Computed values

[RPBE against the same mixture relaxed again] Sr2IrO4 [I41/acd], compare: mixture: energy in RPBE above the mixture of its competing phases = 19 meV per atom
[RPBE against the same mixture relaxed again] Ti3B3N [Cmcm], compare: mixture: energy in RPBE above the mixture of its competing phases = 21 meV per atom
[RPBE against the same mixture relaxed again] Y4Co4Ga [C2/m], compare: mixture: energy in RPBE above the mixture of its competing phases = -1 meV per atom
[RPBE against the same mixture relaxed again] Sr3Ca2Bi3 [P63/mcm], compare: mixture: energy in RPBE above the mixture of its competing phases = 9 meV per atom
[RPBE against the same mixture relaxed again] La3SiN [Pnma], compare: mixture: energy in RPBE above the mixture of its competing phases = 25 meV per atom
[RPBE against the same mixture relaxed again] monocalcium aluminate (CaAl2O4) [P21/m], compare: mixture: energy in RPBE above the mixture of its competing phases = 49 meV per atom